lanthanum zinc oxide (La$_2$ZnO$_2$) (I4/mmm, #139) by SevenNet-l3i5 (machine-learned potential) -> cell volume per atom 23.1 Å3/atom
potassium sodium thallium iodide (KNaTl$_2$I$_4$) (P2/m, #10) by DFT-PBEsol -> m$_h$* (harmonic average over directions) 0.750 m0, Hill-averaged shear modulus G$_H$ 6.82 GPa, Young's modulus E in the Hill approximation 17.90 GPa, ν$_{VRH}$ 0.312, longitudinal wave velocity of the polycrystalline aggregate 2.208 km/s
CmPd$_2$ (Fd-3m, #227) by DFT-r2SCAN (remark: not the ground state; without LO-TO splitting) -> highest phonon wavenumber at q = 0 (without LO–TO splitting) 253 cm^-1
intermetallic Cd$_2$AgSn (F-43m, #216) by DFT (LDA) (remark: without LO-TO splitting) -> highest phonon wavenumber at q = 0 (without LO–TO splitting) 99 cm^-1